Computed values

| Formula | Theory | Remark | Result |
|---|---|---|---|
| Fm-3m LaP(100) on F-43m GaSb(100) | r2SCAN+rVV10 | - | work of interfacial separation 1.00 J/m²; minimum interfacial distance 2.39 angstrom; interfacial dipole -0.97 eV |
| Lu3Si5/Si (111) Schottky junction, with Se segregation | r2SCAN with HSE06 band edges | this method failed its lab check | n-type Schottky barrier 0.14 eV; p-type Schottky barrier 0.98 eV |
| amorphous Pr0.6Ti0.4O1.03N0.44 on GaN | dielectric-dependent PBE0 | a learned potential made the glass; 4f levels left out | calculated energy gap of the insulator 3.885 eV |
| P-3m1 La2O2Se (0001) covered by Im-3m Nb (111) | r2SCAN+rVV10 | - | minimum interfacial distance 2.05 angstrom; interfacial dipole 1.51 eV |
| I4/mmm TiGa3 (112)/P4_2/mnm MgH2 (100) interface | r2SCAN+rVV10 with HSE06 band edges | this method failed a lab check: a barrier's change between two metals on one substrate | n-type Schottky barrier 1.22 eV; p-type Schottky barrier 3.66 eV |
| I-42d CuAlTe2(110) on I-42d CdSnAs2(110) | r2SCAN+rVV10 with HSE06 band edges | not checked against measurements | VBO (film relative to the substrate) -0.20 eV; CBO (film relative to the substrate) 1.72 eV |
| amorphous P0.9Tb0.1O2.4 on GaN | dielectric-dependent PBE0 | a learned potential made the glass; 4f levels left out | calculated energy gap of the insulator 9.172 eV |
| P6_3mc ZnS (10-10) [4H polytype]/C222_1 Y3TaO7 (110) | r2SCAN+rVV10 with HSE06 band edges | - | VBO (film relative to the substrate) 1.39 eV; CBO (film relative to the substrate) -0.24 eV |
| ZrZn2/ZnTe (001) Schottky junction | r2SCAN meta-GGA | - | areal energy density of the interface 0.62 J/m² |
| Fm-3m MgO(100) on Im-3m Fe(100) | r2SCAN+rVV10 | this method missed its lab check | out-of-plane electronic dielectric constant of the film 3.02 |
| Fm-3m SrSe (100) covered by P2_1 HfZrO4 (001) [ferroelectric hafnia (100)] | r2SCAN+rVV10 | - | work of interfacial separation 0.79 J/m²; minimum interfacial distance 2.43 angstrom; interfacial dipole 1.09 eV |
| CuZn (110)/Al-terminated LiAlO2 (101) (γ-LiAlO2 type) interface | r2SCAN+rVV10 with HSE06 band edges | - | n-type Schottky barrier 3.15 eV |